Simulation summary

## Si(111), with one H on each top Si atom, then modified (H replaced by Cl: 2.6 per nm²), recoil ejection of Cl from the surface, kick along the outward normal to the Cl atom, which has 1 Cl-Si bond to the surface and is outermost, 1.15 nm² cell at 0 K, one trajectory after a recoil of 4.929 eV
r²SCAN molecular dynamics results
maximum force opposing ejection of the Cl atom: 2.65 eV/Å
upward displacement of the Cl atom at maximum force: 0.51 angstrom
zenith angle of the direction of travel as the ejected Cl clears the surface: 0 degrees
lateral translational energy of Cl upon detachment from the surface: 0.00 eV
kinetic energy of the substrate when Cl clears the surface: 0.20 eV
maximum atomic displacement in the slab as the Cl atom clears the surface: 0.36 angstrom

## clean Cu(100) + 1.0 Cl/nm², recoil ejection of Cl from the surface, single recoil event of 3.771 eV, outermost Cl knocked outward at 0° to the surface normal, 4 Cl-Cu bonds to the substrate, 1.01 nm² supercell at 0 K
r²SCAN molecular dynamics results
remark: the fragment may still share charge with the slab where its flight was stopped
maximum force opposing ejection of the Cl atom: 1.66 eV/Å
upward displacement of the Cl atom at maximum force: 0.76 angstrom
zenith angle of the direction of travel as the ejected Cl clears the surface: 0 degrees
lateral translational energy of Cl upon detachment from the surface: 0.00 eV
kinetic energy of the substrate when Cl clears the surface: 0.03 eV
maximum atomic displacement in the slab as the Cl atom clears the surface: 0.13 angstrom

## initially bare TiN(100), then modified (N replaced by 3 Cl: 2.8 per nm²), recoil ejection of Cl from the surface, single recoil event of 6.832 eV, outermost Cl knocked outward at 0° to the surface normal, 2 Cl-Ti bonds to the substrate, 0.71 nm² supercell at 0 K
r²SCAN molecular dynamics results
remark: the fragment may still share charge with the slab where its flight was stopped
maximum force opposing ejection of the Cl atom: 1.68 eV/Å
upward displacement of the Cl atom at maximum force: 1.42 angstrom
zenith angle of the direction of travel as the ejected Cl clears the surface: 37 degrees
lateral translational energy of Cl upon detachment from the surface: 0.69 eV
kinetic energy of the substrate when Cl clears the surface: 0.36 eV
maximum atomic displacement in the slab as the Cl atom clears the surface: 0.57 angstrom

## H-terminated Si0.5Ge0.5(100)-(2×1) (one H per dimer atom) after addition of 0.8 HCl per nm², recoil ejection of Cl from the surface, one trajectory with 4.99 eV imparted along the outward normal to the topmost atom, Cl, held to the surface by 1 Cl-Si bond, 1.22 nm² surface cell at 0 K
r²SCAN molecular dynamics results
maximum force opposing ejection of the Cl atom: 2.50 eV/Å
upward displacement of the Cl atom at maximum force: 0.60 angstrom
zenith angle of the direction of travel as the ejected Cl clears the surface: 19 degrees
lateral translational energy of Cl upon detachment from the surface: 0.07 eV
kinetic energy of the substrate when Cl clears the surface: 0.28 eV
maximum atomic displacement in the slab as the Cl atom clears the surface: 0.30 angstrom

## clean Ru(0001) + 1.3 Cl/nm², recoil ejection of Cl from the surface, single recoil event of 4.048 eV, outermost Cl knocked outward at 0° to the surface normal, 3 Cl-Ru bonds to the substrate, 0.76 nm² supercell at 0 K
r²SCAN molecular dynamics results
maximum force opposing ejection of the Cl atom: 2.05 eV/Å
upward displacement of the Cl atom at maximum force: 0.67 angstrom
zenith angle of the direction of travel as the ejected Cl clears the surface: 0 degrees
lateral translational energy of Cl upon detachment from the surface: 0.00 eV
kinetic energy of the substrate when Cl clears the surface: 0.03 eV
maximum atomic displacement in the slab as the Cl atom clears the surface: 0.07 angstrom